First-principles data

formula, space group, method, result
RuReV4, P4/mmm, DFT (r2SCAN), wavelength (dip in reflectance) 660 nm; reflectance (dip in reflectance) 57 %
BiFeIrO6, P-31c, r²SCAN+U, states at the Fermi level 0.25 per eV per atom
H3O5Re, P-1, r²SCAN+rVV10, electron mass (at 11° from [110]) 2.8 m_e; electron mass (at 15° from [1−10]) 3.3 m_e
YZrO3, C2, DFT (r2SCAN), elastic constant (C46) 0.5 GPa